When an O atom (bonded to 2 In and 1 Zn; 3.54 Å from the defect) at interstitial H (charge -1; as a hydroxyl; nearest metals Ga at 2.4 Å, Zn at 2.4 Å, Ga at 2.6 Å, In at 2.8 Å and Zn at 2.9 Å) in amorphous In-Ga-Zn oxide (In:Ga:Zn = 2:2:1) is calculated with LAK on r2SCAN geometries (remark: such values missed their lab check; a learned potential made the glass; it may ionize in a larger cell; metals trap two of the electrons, and in HSE06 such forms are almost never as stable as charge +1), the ¹⁷O quadrupole coupling constant (C_Q) is 4.10 MHz. We ran PBEsol on r2SCAN+rVV10 geometries on a zero-bias MIM junction of FE Hf₀.₅Zr₀.₅O₂(001) (Pca2_1) with Cu(110) on both sides (film thickness 8 cation planes, chemically ordered alloy, face-centered cubic copper strained in-plane to match the film, atomically sharp interfaces, single-domain state, P measured from cubic fluorite) (remark: the same calculation in HSE06 missed its lab check) and found that its Φ_n (P pointing away from the interface) is 1.68 eV, its φ_Bn at the interface where P points from the film into the electrode is 1.78 eV, its p-type Schottky barrier with polarisation pointing away from the interface is 2.35 eV and its hole injection barrier at the electrode to which the polarization points is 2.26 eV. When an F atom (in F5W; bonded to W, and to Mo of the surface; one of 4 alike) of the adsorbed product of the step WF6 → WF5* + F* on clean Mo(110) (adsorbed at an areal density of 0.89/nm²) is calculated with r2SCAN+rVV10 (remark: the product may have lower forms), the interatomic distance between bonded F and W atoms is 1.98 angstrom, the d(F–Mo_surf) is 2.19 angstrom and the height above the topmost non-hydrogen atom of the adsorbate-free surface is 2.3 angstrom. We ran LAK on r2SCAN geometries on an O atom (bonded to 4 In; 3.37 Å from the defect) at an O vacancy (charge 0; the missing O was bonded to 4 In; nearest metals In at 1.6 Å, In at 1.8 Å, In at 2.4 Å, In at 2.5 Å and In at 3.7 Å) in am-In₂O₃ (remark: such values missed their lab check; a learned potential made the glass) and found that its ¹⁷O quadrupole coupling constant (C_Q) is 2.43 MHz.